Computed values

Calculations on GaCu4La2Si3 (P-4m2) with r2SCAN yield a color coordinate L* of 75, an a* of 1, a CIE 1976 b* coordinate of 1 and a CIELAB chroma of 1.
Calculations on Heusler MnPd2Ge with r2SCAN yield a color coordinate L* of 70, an a* of 10, a CIE 1976 b* coordinate of 7 and a CIELAB chroma of 13.
Calculations on AlFeSi (I4mm) with r2SCAN yield a color coordinate L* of 73, an a* of 0.00, a CIE 1976 b* coordinate of -3 and a CIELAB chroma of 3.
Calculations on CoMn3 (P4/mmm) with r2SCAN yield a color coordinate L* of 76, an a* of 1, a CIE 1976 b* coordinate of -3 and a CIELAB chroma of 3.
With r2SCAN, we obtain for Ir3Mg2Si (Cmmm) a color coordinate L* of 74, an a* of 1, a CIE 1976 b* coordinate of 1 and a CIELAB chroma of 2.
With r2SCAN, we obtain for Ti3Al2O (P4132) a color coordinate L* of 77, an a* of 0.00, a CIE 1976 b* coordinate of 2 and a CIELAB chroma of 2.
With r2SCAN, we obtain for Zn2Ir4ZrHf (P4/mmm) a color coordinate L* of 77, an a* of 11, a CIE 1976 b* coordinate of 12 and a CIELAB chroma of 16.
With r2SCAN, we obtain for Pd2YLa (P2_1/m) a color coordinate L* of 76, an a* of -1, a CIE 1976 b* coordinate of 8 and a CIELAB chroma of 8.